DFT results

compound & space group & functional & remark & formation energy per atom [eV per atom] \\
\hline
Y$_3$Sc$_2$Ga$_2$N$_7$ (yttrium scandium gallium nitride) & No. 139 & TM & doubtful: it includes the strain energy of another functional's geometry & -1.27 \\